Computed values

Calculations on Cd₂Hg₂Zn₂Se₃S₃ in Pm (1/1 SL) with DFT-PBEsol yield a mean nearest-neighbour (NN) distance of selenium for a coordination number of 4 of 2.570 Å and a mean nearest-neighbour (NN) distance of sulfur for a coordination number of 4 of 2.485 Å.